DFT results

Task: estimate the HSE06 result for near-interfacial V_O defect containing 2 added H atoms, a-SiO2 on a-InGaZnO4 (0.7 Å into the a-InGaZnO4 from interface 2) (remark: one site in one model; a lower structure may be missing; not checked against measurements).
Answer: binding energy (positive if bound) relative to 2 free H atoms (charge +2 before and after) 5.18 eV

Q: What does HISS give for near-interfacial V_O defect containing 2 added H atoms, a-Al2O3 on a-In3GaZn2O8 (0.4 Å into the a-In3GaZn2O8 from interface 1) (remark: one site in one model; a lower structure may be missing; not checked against measurements)?
A: The binding energy (positive if bound) relative to 2 free H atoms (charge +2 before and after) is 5.39 eV and the binding energy (positive if bound) relative to 2 free H atoms (Fermi level at the CBM of amorphous In3GaZn2O8) is 5.39 eV.

Q: What does HSE06 give for V_ZnH_2 near the interface of amorphous HfO2 on amorphous InGaZn4O7 (2.2 Å into the a-InGaZn4O7 from interface 1) (remark: one site in one model; the defect moves or rebonds away from this site; includes a wider rearrangement of the stack; not checked against measurements)?
A: The binding energy (positive if bound) relative to 2 free H atoms (charge 0 before and after) is 8.72 eV.

Task: estimate the r2SCAN result for near-interfacial V_O defect containing 2 added H atoms, a-HfO2 on a-InGa3Zn2O8 (2.0 Å into the a-HfO2 from interface 1) (remark: one site in one model; includes a wider rearrangement of the stack; a lower structure may be missing; not checked against measurements).
Answer: binding energy (positive if bound) relative to 2 free H atoms (charge +2 before and after) 4.18 eV